At the DFT (r2SCAN) level, a neutral Ti interstitial in HfNbTi2O8 (space group P1) (36-atom cell, from the pure elements) (remark: doubtful: it includes the strain energy of another functional's geometry) shows a formation enthalpy of 0.4 eV.

At the DFT (r2SCAN) level, a neutral N vacancy (V_N) (site 3 of 4) in AlN4Ti3 (space group P3m1) (32-atom supercell, referenced to the pure elements) shows a formation enthalpy of 4.7 eV.